First-principles data

formula  system  functional  remark  Arrhenius activation energy E<sub>a</sub>,des for desorption of the intact molecule, T = 250 °C [eV]  log₁₀ of the Arrhenius prefactor for desorption of the intact molecule, in s⁻¹, at 250 °C  log10 of the first-order rate constant for molecular desorption in s⁻¹ at 150 °C  log10 of the first-order rate constant for molecular desorption in s⁻¹ at 250 °C  log10 of the first-order rate constant for molecular desorption in s⁻¹ at 350 °C
amorphous SiO<sub>2</sub> with 4.1×10¹⁴ OH/cm²  (cyclopentadienyl)tris(dimethylamido)hafnium adsorbed on a full inhibitor layer of butanoic acid (bound by nPrCOOH + OH* → C4H7O2* + H2O; 3.4 per nm²), less one molecule per cell,, 1.45 nm² cell  transition-state theory on r²SCAN+rVV10  not checked against measurements; one patch of a glass that a learned potential made; the slab has a lower form; with estimated vibrations  1.10  19.1  6.0  8.5  10.2